DFT results

* Sr₂Au₄Sn₃Sb (space group P4̄m2, tetragonal): r²SCAN magnitude of e²qQ/h at the Sb site 165 MHz, highest nuclear quadrupole resonance frequency of antimony 49.4 MHz
* RaSeCl (space group Immm): r2SCAN+SOC hole-band spin splitting 0.00 meV, VB spin-splitting coefficient α 0.00 eV Å, CB spin splitting 0.00 meV, CB spin-splitting coefficient α 0.00 eV Å
* LiFeV(PO₄)₂(OH)₂ (space group P1, triclinic): HSE06 maximum absolute site-projected moment within Fe spheres 4.05 μ_B, maximum absolute site-projected moment within V spheres 0.80 μ_B
* ScZrIrPt (space group F4̄3m, cubic): r²SCAN Sc 3d PDOS at E_F (states/eV/Sc atom) 0.48, Zr 4d PDOS at E_F (states/eV/Zr atom) 0.82, Ir 5d PDOS at E_F (states/eV/Ir atom) 0.51, Pt 5d PDOS at E_F (states/eV/Pt atom) 0.38
* V₄FeRu (space group P4/mmm, tetragonal): r²SCAN stiffness matrix element C11 322 GPa, stiffness matrix element C12 124 GPa, stiffness matrix element C13 101 GPa, stiffness matrix element C33 339 GPa, stiffness matrix element C44 93.3 GPa, stiffness matrix element C66 85.9 GPa
* RhPt (space group R3̄m, rhombohedral): r²SCAN mean net atomic charge of Rh from Bader analysis 0.10 e, mean net atomic charge of Pt from Bader analysis -0.10 e
* La6CoRh2Pd (space group R3): r²SCAN Re(ε) at 633 nm -0.17, imaginary part of the dielectric function at 633 nm 19
* Rb₃Ac₂InO₆ (space group C2/m, monoclinic): r²SCAN hole effective mass at 10° from the a axis 1.6 m0, b-axis hole effective mass 2.0 m0, m* of holes at 10° from the normal to (001) 7.0 m0